Calculated properties

## largely disordered AgHf/ZrO2 interface, with 4.5 interfacial O atoms per nm²
r²SCAN results
remark: a learned potential made the glass
work function of the parted electrode: 4.206 eV

## crystalline Ta3NbN4/ZrO2 interface
r²SCAN results
remark: a learned potential made the glass; this method failed its lab check
effective work function: 4.559 eV

## YTe3 (2L)
r2SCAN+rVV10 results
normal stiffness: 53.3 GPa/nm
shear stiffness: 14.5 GPa/nm
gap between the layers' outermost nuclei: 3.733 Å

## P0.9Sc0.1O2.4/4H-SiC
r²SCAN results
remark: a learned potential made the glass
insulator density: 2.001 g/cm³
insulator's optical permittivity: 2.069